r2SCAN predicts that a neutral Ga vacancy in PdCuGaO4 (Imma) (28-atom cell, from the pure elements) has a formation energy of 5.9 eV.
vdW-DF-C09 predicts that CdCsLiO$_{2}$ (No. 12) has a hole mass (harmonic mean over directions) of 2.063 m_e.
optB88-vdW predicts that the point defect In$_\text{Zn}$ in LN-type zinc metatitanate (1/8 substitution) has a net spin moment of the cell of 0.999 μB and a largest spin moment on one atom of 0.141 μB.
PBEsol predicts that the point defect V$_\text{Sb}$[0] in Al$_{7}$As$_{5}$Sb$_{2}$ (No. 119) (28-atom simulation cell, with respect to the elemental phases) has a formation energy of 3.1 eV.
PBEsol gives Ru8Si3Ge9 (P1) (remark: doubtful: the cells may differ in a second way, such as a distortion that only some of them made, so their differences needn't come from the stated change) a theoretical band gap of 0.3 eV.
r2SCAN predicts that the point defect Ru$_\text{La}$[0] in LaRu$_{2}$YZn (No. 44) (30-atom supercell) has a mean outward shift of the defect site's first shell of neighbours of -0.127 Å and a largest shift of a host atom of 0.742 Å.
r2SCAN+SOC predicts that the (100) surface of Au$_{2}$InLu$_{2}$ (No. 127) (3.9-Å-thick slab) (remark: doubtful) has a density of states within about 0.2 eV of the Fermi level of 0.677 states/eV per atom.
HSE06 predicts that the point defect F$_\text{i}$[0] in F$_{6}$LiRbSi (No. 149) (27-atom supercell) has a largest shift of a host atom of 0.060 Å.
r2SCAN predicts that the (10$\bar{1}$0) surface of Pt (platinum) (No. 194) (9.5-Å-thick slab) has a density of states within about 0.4 eV of the Fermi level of 1.149 states/eV per atom.
r2SCAN+SOC gives SrPtIn (P213) a theoretical band gap of 0.0 eV.
PBEsol gives a (001) film of Rh (elemental rhodium) (approximately 9 Å thick, with Pt on the outermost Rh sites) a mean distance to the nearest neighbour of 2.674 Å, a height between the outermost atoms of 7.608 Å and a distance from a replaced site to the nearest atom of the rest of the film of 2.701 Å.
HSE06 gives the (010) surface of Pb$_{2}$S$_{3}$Sn (No. 59) (12.4-Å-thick slab) a surface energy of 0.2 J/m².
optB88-vdW predicts that the (100) surface of CaIrNiP$_{2}$ (No. 119) (3.9-Å-thick slab) has a work function of 3.8 eV.
SevenNet-l3i5 (machine-learned potential) gives the (001) surface of NiPt$_{2}$ (No. 141) (11.4-Å-thick slab) a surface energy of 2.1 J/m².
r2SCAN predicts that the point defect V$_\text{O}$[0] (site 1 of 2) in Nb$_{3}$O$_{6}$W (No. 1) (30-atom simulation cell, with respect to the elemental phases) (remark: doubtful: the cells may differ in a second way, such as a distortion that only some of them made, so their differences needn't come from the stated change) has a formation energy of 4.8 eV.
HSE06 predicts that the point defect V$_\text{O}$[0] in NiCo$_{2}$O$_{4}$ (nickel cobalt oxide) (No. 141) (28-atom supercell) has a net spin moment of the cell of 8 μB and a largest spin moment on one atom of 1.716 μB.